With B3LYP-D4/C-PCM, we obtain for the TS2 structure on the Al–N cleavage pathway of AlCl2(H2O)-NH2 (a molecular model of AlN) reacting with H3PO4 in water (3 further explicit waters, etchant at 1 mol/L, a path on which the metal first binds the new group; at this point: 3 H transfers) an interatomic distance r(Al-N) for the bond to the departing group of 2.003 angstrom and an imag. freq. (abs. value) of 612 cm⁻¹.